Simulation summary

When an O atom (neighbours Zn at 1.91 Å (which has 4 O), In at 2.11 Å (5 O), In at 2.15 Å (3 O); 3.48 Å from the defect) at an O vacancy with one H 4.0 Å away (charge -1; as H on metal; the missing O was bonded to 2 In and 1 Ga; the metals nearest to the vacant site are Zn at 1.7 Å, In at 2.0 Å, In at 2.5 Å, Zn at 3.0 Å and Ga at 3.5 Å) in amorphous InGaZnO4 (cooled at 270 K/ps) is calculated with HSE06 on r2SCAN geometries (remark: such values missed their lab check; a learned potential made the glass; it may ionize in a larger cell; metals trap two of the electrons, and in HSE06 such forms are almost never as stable as charge +1), the NQCC C_Q for ¹⁷O is 5.39 MHz and the electric-field-gradient (EFG) asymmetry η is 0.44.
When the reaction O-H* + O-Ta(NtBu)(NEt2)2* → (O)2Ta(NtBu)(NEt2)* + HNEt2 (later ligand exchange; following O-H* + Ta(NtBu)(NEt2)3 → O-Ta(NtBu)(NEt2)2* + HNEt2; the grafted Ta is bonded to one O and two OH of the surface) on hydroxylated α-Al<sub>2</sub>O<sub>3</sub>(0001), with 15.3 bridging OH per nm² (1.37 nm² cell) is calculated with HSE06-D3(BJ)//r2SCAN+rVV10, the vacuum-aligned lowest empty level of the slab after reaction and purge of any gaseous product is -1.04 eV.
We ran r2SCAN+rVV10//rev-vdW-DF2 on the reaction ZrF* + H* → Zr* + HF* on Al-terminated D023-ZrAl3(110) (remark: this method puts whole depositions too far uphill) and found that its surface reaction energy ΔE, each adsorbate in its own cell is 2.68 eV.
When the reaction O-AlMe2* + MeOH → O-AlMe(OMe)* + CH4 (co-reactant's ligand exchange; following O-H* + AlMe3 → O-AlMe2* + CH4; the grafted Al is bonded to one O and one OH of the surface) on α-cristobalite SiO2(101) with 4.9 single silanols per nm² (1.63 nm² cell) is calculated with r2SCAN+rVV10, the ZPVE correction to ΔE‡ referenced to the adsorbed reactants is -0.15 eV, the zero-point vibrational energy (ZPVE) correction to the transition state energy with respect to the isolated reactants is -0.13 eV, the ΔZPE of adsorption prior to reaction is 0.02 eV and the ΔZPE (separated reactants → separated products) is -0.03 eV.
We ran r2SCAN+rVV10 on the band of the bend of SiH bonded to three Si (2 modes per cell) at the reacting site after the step BH3(g) → BH2* + H* (at two neighbouring top atoms (bare Si and bare Si)) on otherwise H-terminated Si(111) (1.2 nm² cell) (remark: not checked against measurements; the product may have lower forms) and found that its IR intensity per cell with the field normal to the surface is 0.0 km/mol.
When the recoil ejection of HfCl from the surface of reconstructed clean monoclinic HfO<sub>2</sub>(001) in which each replaced O then gave way to 2 Cl, at 5.7 per nm² (kick along the outward normal to the group HfCl as a whole, which has 2 Hf-O and 3 Hf-Cl bonds to the surface and whose Hf lies 2.26 Å below the highest atom, 1.06 nm² cell at 0 K, one trajectory after a recoil of 10.42 eV, the departing fragment being the kicked atoms with any ligands that hung on them, less any that have broken away) is calculated with r2SCAN molecular dynamics (remark: may be off, as the trajectory didn't conserve energy well), the departing fragment's kinetic energy normal to the surface at 17.04 fs is 8.83 eV, the departing fragment's kinetic energy normal to the surface at 38.04 fs is 5.43 eV, the departing fragment's kinetic energy normal to the surface at 63.63 fs is 2.49 eV, the departing fragment's kinetic energy normal to the surface at 103.21 fs is 0.92 eV, the departing fragment's kinetic energy normal to the surface at 161.8 fs is 0.74 eV and the departing fragment's kinetic energy normal to the surface at 239.96 fs is 0.33 eV.
When c-BN:Cd (F-43m) with Cd_B on 3.12% of B sites, 2.7×10²¹ cm⁻³ (periodic array of neutral dopants, at the undoped r2SCAN lattice, no spin-orbit coupling) is calculated with DFT-r2SCAN (remark: not checked against measurements; the valence band edge is ill-defined), the calculated mean position of the lowest impurity band in the minority spin channel within the gap above E<sub>VBM</sub> is 0.32 eV, the calculated onset of the lowest minority-spin impurity band in the gap relative to E<sub>VBM</sub> is 0.11 eV, the calculated top of the lowest impurity band in the minority-spin channel in the band gap, measured from the valence band maximum is 0.88 eV, the filling of the lowest minority-spin impurity-derived band between the VBM and CBM is 98 %, the fraction on Cd of the lowest minority-spin impurity band in the gap is 24 % and the projection of the lowest minority-spin in-gap impurity band onto the atoms adjacent to Cd is 47 %.
When the reaction Si-Si + HBr → Si-Br + H-Si of one molecule with one Si-Si bond in a-SiC:H (42 at.% H, Si<sub>40</sub>C<sub>44</sub>H<sub>60</sub>) (at one 2.31 Å bond picked as typical, with the attacked Si bonded to 1 H, 2 C and 1 Si, and the leaving Si to 2 C and 2 Si at angles of 103°, 113° and 114° to the bond) is calculated with PBE0-D3(BJ) on r2SCAN+rVV10 geometries (remark: the glass is a bond-switching model), the calculated band gap E<sub>g</sub> at Γ of the pristine host (no molecule present) is 4.35 eV, the calculated Γ-point band gap of the supercell in the pre-reaction complex is 4.30 eV and the calculated E<sub>g</sub>(Γ) of the product cell is 4.35 eV.
We ran transition-state theory on r2SCAN+rVV10 on an isolated Ga adatom on Ir(111) (remark: this method missed its lab check on barriers; only a scale, as the barrier is under 3 kT) and found that its k<sub>hop</sub> per path along the easiest direction (T = 400 °C) is 1.9e+11 s⁻¹.
We ran DFT-PBEsol on Co substituting for Ru at the Σ5 (210)[001] symmetric tilt grain boundary in CsCl-type RuAl (2.51 solute atoms per nm²) and found that its Co solute magnetic moment is 1.49 μB.
When a Ga<sub>Zr</sub>-La<sub>Zr</sub> pair in monoclinic zirconium(IV) oxide (charge -1, spin 1/2, about C1 symmetry, nucleus: O with 1 O at 2.12 Å and 3 Zr at 2.14 to 2.18 Å, with the most spin) is calculated with DFT-HSE06 (remark: this charge is never the stable one), the isotropic ¹⁷O hyperfine constant A<sub>iso</sub> is -73.0 MHz, the ¹⁷O anisotropic hfi parameter (A∥ − a)/2 is -82.3 MHz, the nuclear quadrupole coupling constant of ¹⁷O is -7.16 MHz, the EFG asymmetry (V<sub>xx</sub> − V<sub>yy</sub>)/V<sub>zz</sub> is 0.19, the Voronoi spin population of the atom is 0.503 electrons and the s-orbital spin population in the atom's PAW sphere is 0.012 electrons.
When CHC-precovered Rh(111) (4.0 CHC per nm²) with adsorbed H<sub>2</sub> (1.01 nm² cell) is calculated with optB88-vdW//rev-vdW-DF2 (remark: the same calculation in rev-vdW-DF2 missed its lab check on clean surfaces; the surface itself rearranges; an adsorbed state may be short-lived), the adsorption energy E<sub>ads</sub> (negative = bound) is -0.23 eV.